{"compound": "AgCl6CoCs2", "space_group": "P-3m1", "method": "HSE06", "formation energy [eV/atom]": -1.33}
{"compound": "Mn8Os2SiGe", "space_group": "C2/m", "method": "PBEsol", "remark": "doubtful: it relaxed to a cell whose proportions differ from the given one's by over 8%", "formation energy [eV/atom]": -0.02}
{"compound": "CN2Nd2O2", "space_group": "P-3m1", "method": "MACE-MPA-0 (machine-learned potential)", "formation energy [eV/atom]": -2.20}
{"compound": "ordered In0.5Ga0.5Se0.75Te0.25", "space_group": "Pm", "system": "freestanding sheet, 1 monolayer", "method": "vdW-DF", "formation energy [eV/atom]": -0.50}
{"compound": "Ag3CsRb2Sb2", "space_group": "R-3m", "method": "PBEsol+D3", "formation energy [eV/atom]": -0.31}
{"compound": "CeCoSb2", "space_group": "P4/nmm", "method": "PET-OMat-S (machine-learned potential)", "formation energy [eV/atom]": -0.63}
{"compound": "As3In6P2Sb", "space_group": "P2/m", "method": "PET-MAD-S 1.6 (machine-learned potential)", "formation energy [eV/atom]": -0.09}
{"compound": "AlCu6Zn5", "space_group": "Cmmm", "method": "SOGGA", "remark": "doubtful: it includes the strain energy of another functional's geometry", "formation energy [eV/atom]": -0.13}
{"compound": "Ba4InZn2", "space_group": "R-3m", "method": "PBEsol", "formation energy [eV/atom]": -0.17}
{"compound": "ordered CdS0.25Te0.75", "space_group": "Pmn21", "method": "PBEsol+D3(BJ)", "remark": "doubtful: it includes the strain energy of another functional's geometry", "formation energy [eV/atom]": -0.34}
{"compound": "Ca3Fe2O9Ru", "space_group": "P-3m1", "method": "r2SCAN+rVV10", "formation energy [eV/atom]": -2.21}
{"compound": "Ag4SiGeS6", "space_group": "P21", "method": "HSE06", "formation energy [eV/atom]": -0.39}